First-principles data

Compound	Symmetry	System	Functional	Remark	Result
tetragonal YCoSb2	#129	V_Co^{×}, simulation box of 32 atoms	DFT (r2SCAN)	-	electronic DOS in a window of about ±0.4 eV centered on the Fermi energy 0.500 states/eV per atom; electron spin polarization in an energy window around E_F -13.46 %; net μ_spin per cell 7.345 μ_B; maximum local spin moment 1.274 μ_B
orthorhombic Pt4Zn2InGa	#38	-	DFT (r2SCAN)	-	E_f -0.55 eV atom⁻¹
TeSO4	Ima2	-	DFT (r2SCAN)	doubtful: two programs disagree under PBEsol	m_h* (harmonic average over directions) 3.793 m0
tetragonal Rb2CaMgSb2	#115	V_Sb^{×}, simulation box of 24 atoms	r2SCAN+D3(BJ)-ATM	doubtful	net μ_spin per cell 0.333 μ_B; maximum local spin moment 0.048 μ_B
orthorhombic Sr2Pd4InAs3	#21	-	DFT (LDA)	-	electronic DOS in a window of about ±0.4 eV centered on the Fermi energy 0.534 states/eV per atom
tetragonal MnAu3(100) slab	#139	8.0 Å thick film	BEEF-vdW	-	magnetic moment per atom 1.09 μ_B/atom
LiMnPO5	P-1	neutral Mn vacancy (site 2 of 2), 32-atom cell	hybrid DFT (HSE06)	doubtful	computed largest energy gap near the Fermi level 1.565 eV; computed electronic gap between occupied and empty levels 1.565 eV; maximum local spin moment 2.554 μ_B
orthorhombic MnRh6Pt	#47	Pt_Rh^{×} (site 2 of 3), 32-site supercell, all Δμ = 0 relative to the elemental phases	DFT-PBEsol	-	E_form -0.12 eV